Simulation summary

Task: estimate the RPBE on rescaled PBEsol geometries result for cleavage through a sheet of Pd on Fe sites in the (110) plane of Fe (Im-3m) (4.55 Pd per nm² or 1 per 4 primitive cells of the plane, neutral cell, cut between atomic planes 1.97 Å apart) (remark: the same calculation in PBEsol missed its lab check).
Answer: change in relaxed ideal work of fracture per Pd atom (energy at the new surface minus that in the bulk, negative if embrittling) -0.80 eV and relative shift of the relaxed separation work from the pure-crystal value -12.6 %

Q: What does RPBE on rescaled r²SCAN geometries give for cleavage through a sheet of Pd on Al sites in the (111) plane of Al (Fm-3m) (3.63 Pd per nm² or 1 per 4 primitive cells of the plane, neutral cell, cut between atomic planes 2.30 Å apart) (remark: the same calculation in r2SCAN missed its lab check)?
A: The change in relaxed ideal work of fracture per Pd atom (energy at the new surface minus that in the bulk, negative if embrittling) is -0.08 eV and the relative shift of the relaxed separation work from the pure-crystal value is -3.0 %.

Task: estimate the RPBE on rescaled PBEsol geometries result for cleavage fracture on a (0001) plane decorated with Pd_Co substitutional defects in cobalt metal (Co) (No. 194) (4.78 Pd per nm² or 1 per 4 primitive cells of the plane, neutral cell, cut between atomic planes 1.98 Å apart) (remark: the same calculation in PBEsol missed its lab check).
Answer: change in relaxed ideal work of fracture per Pd atom (energy at the new surface minus that in the bulk, negative if embrittling) -0.63 eV and relative shift of the relaxed separation work from the pure-crystal value -12.0 %